Relaxed structures from a DFT study of the reaction B-N-H* + AlCl3 → B-N-AlCl2* + HCl (next cycle's ligand exchange; following N-H* + BCl3 → N-BCl2* + HCl and then N-BCl2* + NH3 → N-BCl(NH2)* + HCl and then N-BCl(NH2)* + NH3 → N-B(NH2)2* + HCl; the grafted B is bonded to one NH of the surface) on β-Si3N4(0001) with 6.0 NH2 and 6.0 NH per nm²

They can include metastable forms, forms that only their symmetry keeps from distorting, and reference structures, such as a clean host or a free molecule. Many lattices were held, and may come from another functional. Learned potentials proposed many of the starting structures, and made any amorphous part.

A slab (1 B, 48 H, 71 N and 45 Si atoms), relaxed in r2SCAN+rVV10 with the first 60 atoms held:
165
Lattice="13.1581 0 0 -6.5791 11.3953 0 0 0 25" pbc="T T F"
H 10.907 0.976 6
H 6.859 1.361 6
H 1.971 1.461 6
H 4.328 4.775 6
H 0.28 5.159 6
H 8.55 5.26 6
H -2.251 8.573 6
H 6.859 8.958 6
H 1.971 9.058 6
H 4.546 1.866 6.36
H -0.657 2.727 6.36
H 9.268 3.005 6.359
H -2.033 5.664 6.36
H 5.922 6.525 6.36
H 2.69 6.803 6.359
H 4.546 9.463 6.36
H -0.657 10.323 6.36
H -3.89 10.602 6.359
N 8.772 0 7.197
Si 10.487 0.212 7.197
Si 7.731 1.378 7.197
Si 1.52 2.207 7.197
N -0.203 2.392 7.197
N 4.609 2.426 7.197
N 8.752 2.779 7.197
N 2.193 3.798 7.197
Si 3.908 4.011 7.197
Si 1.152 5.177 7.197
Si 8.099 6.006 7.197
N -1.97 6.225 7.197
N 6.376 6.19 7.197
N 2.173 6.577 7.197
N -4.386 7.597 7.197
Si -2.672 7.809 7.197
Si 7.731 8.975 7.197
Si 1.52 9.804 7.197
N -0.203 9.989 7.197
N 4.609 10.023 7.197
N -4.406 10.375 7.197
N 4.386 0 8.649
N 10.985 1.02 8.649
N 1.97 1.372 8.649
N 6.782 1.406 8.649
Si 5.059 1.591 8.649
Si -1.152 2.42 8.649
Si 9.251 3.586 8.649
N -2.193 3.798 8.649
N 4.406 4.818 8.649
N 0.203 5.205 8.649
N 8.549 5.171 8.649
Si -1.52 5.39 8.649
Si 5.427 6.218 8.649
Si 2.672 7.384 8.649
N 4.386 7.597 8.649
N -2.173 8.617 8.649
N 1.97 8.969 8.649
N 6.782 9.003 8.649
Si 5.059 9.188 8.649
Si -1.152 10.017 8.649
Si -3.908 11.183 8.649
Si 10.493 0.2 10.103
Si 7.738 1.39 10.103
Si 1.505 2.207 10.102
N -0.22 2.392 10.094
N 4.617 2.413 10.094
N 8.761 2.791 10.095
N 2.193 3.798 10.133
Si 3.914 3.997 10.101
Si 1.159 5.189 10.101
Si 8.086 6.006 10.102
N -1.962 6.212 10.094
N 6.361 6.189 10.094
N 2.181 6.59 10.093
N -4.386 7.597 10.133
Si -2.665 7.798 10.102
Si 7.738 8.987 10.102
Si 1.505 9.802 10.106
N -0.219 9.989 10.093
N 4.617 10.01 10.095
N -4.4 10.389 10.094
N 2.193 11.393 10.138
N 4.384 0.001 11.641
N 10.993 1 11.559
N 1.947 1.374 11.556
N 6.796 1.424 11.556
Si 5.077 1.585 11.554
Si -1.164 2.41 11.554
Si 9.245 3.601 11.557
N -2.194 3.799 11.645
N 4.414 4.799 11.556
N 0.216 5.222 11.556
N 8.531 5.174 11.557
Si -1.505 5.386 11.555
Si 5.419 6.204 11.554
Si 2.671 7.4 11.551
N 4.388 7.594 11.643
N -2.168 8.6 11.556
N 1.945 8.969 11.565
N 6.795 9.019 11.557
Si 5.075 9.181 11.554
Si -1.165 10.007 11.552
Si -3.913 11.198 11.555
N -0.156 2.438 12.933
N 4.555 2.448 12.933
N 8.755 2.721 12.938
N 6.423 6.221 12.937
N -2.017 6.251 12.936
N 2.201 6.501 12.929
N -0.161 10.03 12.93
N 4.546 10.04 12.933
N -4.402 10.321 12.938
Si 10.48 0.226 13.024
Si 7.719 1.365 13.025
Si 1.536 2.208 13.018
Si 3.898 4.019 13.014
Si 1.147 5.156 13.015
Si 8.118 6.008 13.02
Si -2.679 7.825 13.02
Si 7.725 8.961 13.02
Si 1.529 9.809 13.033
N 8.771 0.002 13.196
N 2.194 3.795 13.185
N -4.385 7.598 13.184
H 4.135 1.813 13.613
H 9.504 2.682 13.631
H -0.487 3.133 13.604
H -2.43 5.618 13.622
H 2.986 6.405 13.579
H 6.086 6.907 13.614
H 4.162 9.403 13.629
H -3.64 10.271 13.616
H -0.516 10.694 13.618
H 1.841 7.92 14.267
N 10.963 1.112 14.426
N 6.706 1.309 14.415
N 2.092 1.371 14.423
H 11.94 1.377 14.437
N 4.339 4.925 14.422
N 0.148 5.103 14.422
N 8.677 5.174 14.426
N -2.233 8.724 14.426
N 1.982 8.915 14.429
N 6.718 8.891 14.423
H 1.786 0.414 14.543
H 5.321 5.14 14.539
H 6.026 2.042 14.556
H 8.366 4.222 14.565
H -0.511 5.857 14.562
H -1.249 8.912 14.57
H 6.06 9.645 14.568
H 10.713 0.644 15.29
H 7.069 0.939 15.28
H 2.008 1.897 15.283
H 3.936 4.568 15.279
H 0.633 4.87 15.278
H 8.629 5.711 15.282
H -2.672 8.405 15.28
H 7.209 8.663 15.278
H 2.239 11.37 15.52
B 2.186 9.271 15.804
N 2.347 10.636 16.2
H 2.306 7.272 16.525
N 2.231 8.239 16.794
H 2.372 10.936 17.158
H 2.549 8.407 17.732

A slab (1 Al, 1 B, 3 Cl, 48 H, 71 N and 45 Si atoms), relaxed in r2SCAN+rVV10 with the first 60 atoms held:
169
Lattice="13.1581 0 0 -6.5791 11.3953 0 0 0 27.5" pbc="T T F"
H 10.907 0.976 6
H 6.859 1.361 6
H 1.971 1.461 6
H 4.328 4.775 6
H 0.28 5.159 6
H 8.55 5.26 6
H -2.251 8.573 6
H 6.859 8.958 6
H 1.971 9.058 6
H 4.546 1.866 6.36
H -0.657 2.727 6.36
H 9.268 3.005 6.359
H -2.033 5.664 6.36
H 5.922 6.525 6.36
H 2.69 6.803 6.359
H 4.546 9.463 6.36
H -0.657 10.323 6.36
H -3.89 10.602 6.359
N 8.772 0 7.197
Si 10.487 0.212 7.197
Si 7.731 1.378 7.197
Si 1.52 2.207 7.197
N -0.203 2.392 7.197
N 4.609 2.426 7.197
N 8.752 2.779 7.197
N 2.193 3.798 7.197
Si 3.908 4.011 7.197
Si 1.152 5.177 7.197
Si 8.099 6.006 7.197
N -1.97 6.225 7.197
N 6.376 6.19 7.197
N 2.173 6.577 7.197
N -4.386 7.597 7.197
Si -2.672 7.809 7.197
Si 7.731 8.975 7.197
Si 1.52 9.804 7.197
N -0.203 9.989 7.197
N 4.609 10.023 7.197
N -4.406 10.375 7.197
N 4.386 0 8.649
N 10.985 1.02 8.649
N 1.97 1.372 8.649
N 6.782 1.406 8.649
Si 5.059 1.591 8.649
Si -1.152 2.42 8.649
Si 9.251 3.586 8.649
N -2.193 3.798 8.649
N 4.406 4.818 8.649
N 0.203 5.205 8.649
N 8.549 5.171 8.649
Si -1.52 5.39 8.649
Si 5.427 6.218 8.649
Si 2.672 7.384 8.649
N 4.386 7.597 8.649
N -2.173 8.617 8.649
N 1.97 8.969 8.649
N 6.782 9.003 8.649
Si 5.059 9.188 8.649
Si -1.152 10.017 8.649
Si -3.908 11.183 8.649
Si 10.488 0.201 10.095
Si 7.734 1.387 10.103
Si 1.507 2.208 10.102
N -0.219 2.39 10.093
N 4.615 2.412 10.093
N 8.762 2.788 10.1
N 2.193 3.799 10.126
Si 3.913 3.998 10.101
Si 1.161 5.19 10.101
Si 8.088 6.01 10.103
N -1.959 6.215 10.092
N 6.361 6.189 10.094
N 2.186 6.591 10.095
N -4.385 7.598 10.12
Si -2.665 7.799 10.102
Si 7.74 8.985 10.101
Si 1.502 9.801 10.102
N -0.221 9.989 10.097
N 4.617 10.012 10.099
N -4.402 10.389 10.093
N 2.19 11.392 10.128
N 10.976 1.014 11.547
Si 9.256 3.613 11.549
N 1.946 1.376 11.554
N 6.785 1.412 11.555
Si 5.064 1.581 11.552
Si -1.163 2.415 11.551
N -2.184 3.809 11.636
N 4.412 4.798 11.556
N 0.222 5.225 11.554
N 8.54 5.184 11.556
Si -1.496 5.395 11.552
Si 5.419 6.204 11.557
Si 2.674 7.399 11.556
N -2.169 8.599 11.554
N 1.948 8.97 11.561
N 6.8 9.005 11.554
Si 5.087 9.187 11.558
Si -1.171 10.005 11.558
Si -3.924 11.196 11.559
N -2.203 11.392 11.645
N 4.391 7.601 11.654
N -0.167 2.417 12.942
N 4.544 2.435 12.939
N 8.76 2.734 12.922
N 6.419 6.202 12.941
N -2.004 6.26 12.933
N 2.198 6.51 12.942
N -0.163 10.018 12.939
N 4.594 10.078 12.938
N -4.427 10.327 12.939
Si 10.452 0.22 12.988
Si 7.712 1.394 13.018
Si 1.531 2.2 13.024
Si 3.892 4.015 13.014
Si 1.146 5.157 13.02
Si 8.115 6.012 13.023
Si -2.679 7.829 13.023
Si 7.721 8.953 13.028
Si 1.526 9.813 13.017
N 8.755 0.015 13.147
N 2.188 3.792 13.164
N -4.38 7.594 13.156
H 4.071 1.805 13.594
H -0.484 3.116 13.618
H -2.337 5.618 13.649
H 2.99 6.385 13.579
H 6.08 6.882 13.625
H 4.376 9.449 13.705
H -3.697 10.328 13.651
H -0.531 10.632 13.664
H 9.069 3.172 13.784
H 1.983 7.951 14.287
H 11.986 1.12 14.438
N 2.106 1.381 14.427
H 5.954 2.014 14.409
N 4.323 4.922 14.424
N 0.146 5.082 14.422
N -2.248 8.718 14.431
N 6.731 8.84 14.435
N 2.032 8.958 14.431
N 10.969 1.018 14.482
N 6.76 1.399 14.458
H 10.619 1.977 14.471
H 5.304 5.135 14.55
N 8.625 5.187 14.454
H 1.722 0.463 14.613
H -0.474 5.856 14.615
H -1.271 8.878 14.634
H 8.071 4.433 14.836
H 6.25 9.669 14.765
H 8.948 5.772 15.213
H 7.215 8.43 15.225
H 7.284 1.612 15.302
H 2.043 1.936 15.273
H 3.922 4.554 15.278
H 0.611 4.772 15.266
H -2.772 8.516 15.272
H 1.911 11.327 15.301
B 2.538 9.392 15.684
N 2.437 10.857 16.036
Al 10.591 0.564 16.535
H 3.29 7.579 16.495
Cl 12.724 0.021 16.596
N 3.134 8.561 16.639
Cl 9.702 2.586 16.662
H 1.926 10.945 16.917
H 3.475 8.922 17.519
Cl 3.663 11.33 18.649

A slab (1 Al, 1 B, 3 Cl, 48 H, 71 N and 45 Si atoms), relaxed in r2SCAN+rVV10 with the first 60 atoms held:
169
Lattice="13.1581 0 0 -6.5791 11.3953 0 0 0 27.5" pbc="T T F"
H 10.907 0.976 6
H 6.859 1.361 6
H 1.971 1.461 6
H 4.328 4.775 6
H 0.28 5.159 6
H 8.55 5.26 6
H -2.251 8.573 6
H 6.859 8.958 6
H 1.971 9.058 6
H 4.546 1.866 6.36
H -0.657 2.727 6.36
H 9.268 3.005 6.359
H -2.033 5.664 6.36
H 5.922 6.525 6.36
H 2.69 6.803 6.359
H 4.546 9.463 6.36
H -0.657 10.323 6.36
H -3.89 10.602 6.359
N 8.772 0 7.197
Si 10.487 0.212 7.197
Si 7.731 1.378 7.197
Si 1.52 2.207 7.197
N -0.203 2.392 7.197
N 4.609 2.426 7.197
N 8.752 2.779 7.197
N 2.193 3.798 7.197
Si 3.908 4.011 7.197
Si 1.152 5.177 7.197
Si 8.099 6.006 7.197
N -1.97 6.225 7.197
N 6.376 6.19 7.197
N 2.173 6.577 7.197
N -4.386 7.597 7.197
Si -2.672 7.809 7.197
Si 7.731 8.975 7.197
Si 1.52 9.804 7.197
N -0.203 9.989 7.197
N 4.609 10.023 7.197
N -4.406 10.375 7.197
N 4.386 0 8.649
N 10.985 1.02 8.649
N 1.97 1.372 8.649
N 6.782 1.406 8.649
Si 5.059 1.591 8.649
Si -1.152 2.42 8.649
Si 9.251 3.586 8.649
N -2.193 3.798 8.649
N 4.406 4.818 8.649
N 0.203 5.205 8.649
N 8.549 5.171 8.649
Si -1.52 5.39 8.649
Si 5.427 6.218 8.649
Si 2.672 7.384 8.649
N 4.386 7.597 8.649
N -2.173 8.617 8.649
N 1.97 8.969 8.649
N 6.782 9.003 8.649
Si 5.059 9.188 8.649
Si -1.152 10.017 8.649
Si -3.908 11.183 8.649
Si 10.487 0.198 10.088
Si 7.733 1.385 10.104
Si 1.509 2.208 10.102
N -0.217 2.391 10.091
N 4.616 2.413 10.093
N 8.763 2.786 10.1
N 2.194 3.799 10.128
Si 3.914 3.999 10.102
Si 1.163 5.191 10.1
Si 8.086 6.007 10.104
N -1.961 6.215 10.092
N 6.36 6.189 10.096
N 2.185 6.593 10.095
N -4.386 7.596 10.124
Si -2.667 7.8 10.102
Si 7.739 8.985 10.103
Si 1.5 9.799 10.107
N -0.222 9.989 10.095
N 4.62 10.011 10.1
N -4.403 10.389 10.093
N 2.191 11.391 10.125
N 10.98 1.013 11.538
Si -1.161 2.418 11.545
N 4.375 0 11.64
N 1.941 1.372 11.556
N 6.787 1.407 11.555
Si 5.069 1.583 11.554
Si 9.253 3.607 11.553
N -2.186 3.807 11.637
N 4.411 4.8 11.557
N 0.219 5.218 11.552
N 8.539 5.18 11.56
Si -1.498 5.393 11.55
Si 5.416 6.206 11.559
Si 2.669 7.406 11.557
N -2.171 8.6 11.553
N 1.94 8.972 11.567
N 6.801 9.01 11.56
Si 5.088 9.187 11.561
Si -1.172 10.008 11.555
Si -3.921 11.196 11.557
N 4.389 7.604 11.658
N -0.168 2.424 12.941
N 4.551 2.443 12.938
N 8.763 2.721 12.928
N 6.419 6.204 12.943
N -2.006 6.258 12.931
N 2.198 6.499 12.929
N -0.175 10.027 12.934
N 4.595 10.078 12.949
N -4.416 10.325 12.939
Si 10.434 0.211 12.957
Si 7.709 1.377 13.026
Si 1.534 2.198 13.025
Si 3.891 4.018 13.016
Si 1.146 5.154 13.015
Si 8.114 6.014 13.023
Si -2.675 7.83 13.025
Si 7.726 8.957 13.032
Si 1.509 9.803 13.043
N 8.754 0.005 13.146
N 2.187 3.788 13.169
N -4.377 7.594 13.163
H 4.111 1.81 13.611
H -0.465 3.154 13.594
H 2.98 6.397 13.581
H 6.087 6.891 13.624
H -3.671 10.308 13.637
H -2.314 5.618 13.658
H 4.313 9.44 13.691
H -0.543 10.641 13.66
H 8.976 3.228 13.782
H 12.009 1.2 14.338
H 10.627 2.034 14.347
H 1.882 7.928 14.274
N 10.992 1.08 14.422
N 2.085 1.374 14.432
N 6.745 1.37 14.449
N 4.32 4.931 14.426
N 0.146 5.085 14.42
N -2.243 8.715 14.434
N 6.749 8.84 14.442
N 1.968 8.928 14.439
H 5.995 2.05 14.475
N 8.608 5.171 14.458
H 1.757 0.432 14.596
H 5.302 5.136 14.555
H -0.455 5.877 14.605
H -1.267 8.885 14.635
H 6.141 9.59 14.737
H 7.982 4.482 14.858
H 8.956 5.756 15.206
H 7.267 1.395 15.319
H 2.035 1.915 15.286
H 3.91 4.576 15.282
H 0.637 4.816 15.265
H -2.757 8.494 15.277
H 7.224 8.46 15.251
B 2.759 9.294 15.589
H 3.881 7.478 15.732
H 1.732 11.012 15.935
N 3.71 8.392 16.12
Al 10.469 0.53 16.223
N 2.627 10.609 16.2
Cl 9.53 2.351 16.864
H 4.118 8.536 17.031
Cl 5.76 11.359 17.056
H 2.439 10.258 17.754
Cl 2.334 9.903 19.083

A slab (1 Al, 1 B, 3 Cl, 48 H, 71 N and 45 Si atoms), relaxed in r2SCAN+rVV10 with the first 60 atoms held:
169
Lattice="13.1581 0 0 -6.5791 11.3953 0 0 0 27.5" pbc="T T F"
H 10.907 0.976 6
H 6.859 1.361 6
H 1.971 1.461 6
H 4.328 4.775 6
H 0.28 5.159 6
H 8.55 5.26 6
H -2.251 8.573 6
H 6.859 8.958 6
H 1.971 9.058 6
H 4.546 1.866 6.36
H -0.657 2.727 6.36
H 9.268 3.005 6.359
H -2.033 5.664 6.36
H 5.922 6.525 6.36
H 2.69 6.803 6.359
H 4.546 9.463 6.36
H -0.657 10.323 6.36
H -3.89 10.602 6.359
N 8.772 0 7.197
Si 10.487 0.212 7.197
Si 7.731 1.378 7.197
Si 1.52 2.207 7.197
N -0.203 2.392 7.197
N 4.609 2.426 7.197
N 8.752 2.779 7.197
N 2.193 3.798 7.197
Si 3.908 4.011 7.197
Si 1.152 5.177 7.197
Si 8.099 6.006 7.197
N -1.97 6.225 7.197
N 6.376 6.19 7.197
N 2.173 6.577 7.197
N -4.386 7.597 7.197
Si -2.672 7.809 7.197
Si 7.731 8.975 7.197
Si 1.52 9.804 7.197
N -0.203 9.989 7.197
N 4.609 10.023 7.197
N -4.406 10.375 7.197
N 4.386 0 8.649
N 10.985 1.02 8.649
N 1.97 1.372 8.649
N 6.782 1.406 8.649
Si 5.059 1.591 8.649
Si -1.152 2.42 8.649
Si 9.251 3.586 8.649
N -2.193 3.798 8.649
N 4.406 4.818 8.649
N 0.203 5.205 8.649
N 8.549 5.171 8.649
Si -1.52 5.39 8.649
Si 5.427 6.218 8.649
Si 2.672 7.384 8.649
N 4.386 7.597 8.649
N -2.173 8.617 8.649
N 1.97 8.969 8.649
N 6.782 9.003 8.649
Si 5.059 9.188 8.649
Si -1.152 10.017 8.649
Si -3.908 11.183 8.649
Si 10.487 0.199 10.089
Si 7.731 1.387 10.105
Si 1.509 2.208 10.102
N -0.217 2.39 10.09
N 4.616 2.413 10.095
N 8.762 2.786 10.101
N 2.194 3.798 10.125
Si 3.913 3.998 10.102
Si 1.162 5.19 10.102
Si 8.086 6.007 10.105
N -1.961 6.216 10.092
N 6.359 6.188 10.098
N 2.185 6.593 10.095
N -4.386 7.596 10.124
Si -2.667 7.799 10.101
Si 7.74 8.985 10.101
Si 1.5 9.8 10.104
N -0.222 9.988 10.096
N 4.617 10.011 10.099
N -4.402 10.388 10.092
N 2.19 11.392 10.129
N 10.978 1.013 11.538
Si -1.163 2.42 11.542
Si -1.495 5.395 11.55
N 4.376 -0.001 11.643
N 1.942 1.371 11.556
N 6.786 1.407 11.558
Si 5.066 1.584 11.557
Si 9.254 3.609 11.552
N -2.186 3.809 11.632
N 4.407 4.799 11.558
N 0.222 5.224 11.552
N 8.536 5.181 11.562
Si 5.415 6.202 11.56
Si 2.668 7.403 11.557
N -2.173 8.6 11.554
N 1.944 8.975 11.565
N 6.799 9.008 11.557
Si 5.086 9.184 11.556
Si -1.172 10.007 11.556
Si -3.921 11.195 11.556
N 4.389 7.601 11.659
N -0.169 2.428 12.935
N 4.542 2.442 12.941
N 8.767 2.726 12.931
N 6.417 6.198 12.947
N -2.01 6.263 12.926
N 2.189 6.511 12.937
N -0.172 10.022 12.939
N 4.593 10.076 12.939
N -4.414 10.32 12.937
Si 10.436 0.21 12.962
Si 7.707 1.389 13.03
Si 1.532 2.199 13.025
Si 3.882 4.018 13.017
Si 1.138 5.159 13.028
Si 8.113 6.012 13.028
Si -2.681 7.83 13.023
Si 7.722 8.956 13.029
Si 1.514 9.817 13.029
N 8.754 0.014 13.162
N 2.179 3.791 13.162
N -4.382 7.594 13.165
H 4.092 1.814 13.612
H -0.477 3.142 13.601
H 2.976 6.394 13.582
H 6.079 6.878 13.631
H -3.666 10.295 13.632
H -2.262 5.624 13.674
H 4.332 9.436 13.684
H -0.531 10.654 13.655
H 8.947 3.261 13.776
H 12.01 1.309 14.211
H 10.586 2.018 14.34
H 1.916 7.949 14.254
N 11.018 1.088 14.395
N 2.079 1.371 14.431
N 4.302 4.929 14.431
N 0.146 5.102 14.419
N -2.249 8.716 14.433
N 6.739 8.848 14.44
N 2.003 8.951 14.427
H 1.77 0.412 14.531
N 6.745 1.374 14.453
H 5.971 2.029 14.46
N 8.599 5.164 14.463
H 5.283 5.129 14.573
H -1.275 8.899 14.625
H -0.446 5.877 14.671
H 6.172 9.628 14.742
H 7.952 4.512 14.889
H 0.436 4.57 15.228
H 9.017 5.725 15.192
H 7.221 8.469 15.246
H 7.271 1.454 15.32
H 1.865 1.872 15.288
H 3.881 4.559 15.276
H -2.76 8.495 15.276
B 2.765 9.271 15.589
H 1.994 11.189 15.717
H 3.6 7.354 15.942
N 2.773 10.676 16.122
Al 10.883 0.804 16.32
N 3.492 8.295 16.286
Cl -0.736 2.443 16.614
Cl 9.193 2.049 17.005
H 4.132 8.543 17.024
H 2.578 10.632 17.122
Cl 5.538 10.675 17.267

A slab (1 Al, 1 B, 3 Cl, 48 H, 71 N and 45 Si atoms), relaxed in r2SCAN+rVV10 with the first 60 atoms held:
169
Lattice="13.1581 0 0 -6.5791 11.3953 0 0 0 27.5" pbc="T T F"
H 10.907 0.976 6
H 6.859 1.361 6
H 1.971 1.461 6
H 4.328 4.775 6
H 0.28 5.159 6
H 8.55 5.26 6
H -2.251 8.573 6
H 6.859 8.958 6
H 1.971 9.058 6
H 4.546 1.866 6.36
H -0.657 2.727 6.36
H 9.268 3.005 6.359
H -2.033 5.664 6.36
H 5.922 6.525 6.36
H 2.69 6.803 6.359
H 4.546 9.463 6.36
H -0.657 10.323 6.36
H -3.89 10.602 6.359
N 8.772 0 7.197
Si 10.487 0.212 7.197
Si 7.731 1.378 7.197
Si 1.52 2.207 7.197
N -0.203 2.392 7.197
N 4.609 2.426 7.197
N 8.752 2.779 7.197
N 2.193 3.798 7.197
Si 3.908 4.011 7.197
Si 1.152 5.177 7.197
Si 8.099 6.006 7.197
N -1.97 6.225 7.197
N 6.376 6.19 7.197
N 2.173 6.577 7.197
N -4.386 7.597 7.197
Si -2.672 7.809 7.197
Si 7.731 8.975 7.197
Si 1.52 9.804 7.197
N -0.203 9.989 7.197
N 4.609 10.023 7.197
N -4.406 10.375 7.197
N 4.386 0 8.649
N 10.985 1.02 8.649
N 1.97 1.372 8.649
N 6.782 1.406 8.649
Si 5.059 1.591 8.649
Si -1.152 2.42 8.649
Si 9.251 3.586 8.649
N -2.193 3.798 8.649
N 4.406 4.818 8.649
N 0.203 5.205 8.649
N 8.549 5.171 8.649
Si -1.52 5.39 8.649
Si 5.427 6.218 8.649
Si 2.672 7.384 8.649
N 4.386 7.597 8.649
N -2.173 8.617 8.649
N 1.97 8.969 8.649
N 6.782 9.003 8.649
Si 5.059 9.188 8.649
Si -1.152 10.017 8.649
Si -3.908 11.183 8.649
Si 10.49 0.201 10.106
Si 7.736 1.388 10.104
Si 1.506 2.206 10.107
N -0.221 2.394 10.105
N 4.615 2.41 10.094
N 8.76 2.789 10.094
N 2.193 3.799 10.132
Si 3.917 3.995 10.102
Si 1.16 5.186 10.092
Si 8.088 6.006 10.101
N -1.961 6.213 10.091
N 6.363 6.185 10.091
N 2.184 6.585 10.085
N -4.385 7.597 10.127
Si -2.666 7.8 10.102
Si 7.741 8.988 10.102
Si 1.503 9.801 10.105
N -0.22 9.988 10.096
N 4.617 10.01 10.096
N -4.402 10.393 10.096
N 2.19 11.391 10.133
Si -1.515 5.385 11.549
Si 2.692 7.4 11.526
N 4.379 0.001 11.641
N 10.979 0.997 11.566
N 1.955 1.386 11.563
N 6.79 1.421 11.557
Si 5.071 1.584 11.557
Si -1.172 2.401 11.566
Si 9.24 3.6 11.557
N 10.961 3.798 11.648
N 4.421 4.787 11.557
N 0.216 5.233 11.554
N 8.53 5.174 11.554
Si 5.427 6.195 11.553
N 4.403 7.594 11.63
N -2.166 8.601 11.555
N 1.943 8.957 11.562
N 6.801 9.017 11.555
Si 5.086 9.183 11.551
Si -1.169 10.01 11.555
Si -3.919 11.203 11.56
N -0.158 2.418 12.94
N 4.562 2.437 12.949
N 8.751 2.718 12.937
N 6.425 6.212 12.937
N -2.03 6.252 12.93
N 2.275 6.478 12.907
N -0.172 10.039 12.939
N 4.562 10.042 12.93
N -4.41 10.327 12.941
Si 10.467 0.212 13.034
Si 7.719 1.358 13.02
Si 1.532 2.196 13.044
Si 3.912 4.01 13.027
Si 1.202 5.162 12.967
Si 8.119 6.006 13.022
Si -2.69 7.836 13.021
Si 7.724 8.962 13.023
Si 1.516 9.804 13.025
N 2.192 3.793 13.18
N 8.767 7.597 13.167
N 2.182 11.386 13.168
H 3.1 6.287 13.491
H 4.126 1.81 13.63
H 9.5 2.696 13.629
H -2.496 5.631 13.599
H 6.081 6.884 13.623
H -3.664 10.293 13.638
H -0.516 10.726 13.611
H 4.286 9.422 13.687
H -0.627 2.684 13.802
H 2.323 7.945 14.022
H -0.363 6.28 14.199
N 6.736 1.285 14.446
H -0.535 4.704 14.436
N 4.325 4.944 14.413
N 8.703 5.181 14.414
N 0.184 5.435 14.417
N -2.255 8.715 14.433
N 1.965 8.83 14.38
N 6.726 8.887 14.433
N 10.888 1.072 14.46
N 2.098 1.396 14.453
H 1.793 0.444 14.602
H 6.044 2.017 14.555
H 8.398 4.235 14.591
H 5.304 5.144 14.568
H -1.28 8.933 14.592
H 6.135 9.683 14.632
H 11.841 1.185 14.772
H 10.288 0.907 15.258
H 7.284 1.193 15.295
H 1.982 1.947 15.299
H 3.859 4.663 15.273
H 8.773 5.718 15.269
H -2.654 8.338 15.286
H 7.224 8.602 15.267
B 1.327 8.575 15.625
H 0.142 10.329 15.873
H 2.601 6.965 16.035
Cl -0.447 3.327 16.35
Al 0.572 5.379 16.341
N 1.66 7.262 16.289
N 0.43 9.446 16.266
H -0.095 9.168 17.08
Cl 2.417 4.585 17.21
H 1.683 7.373 17.301
Cl -1.001 6.442 17.401
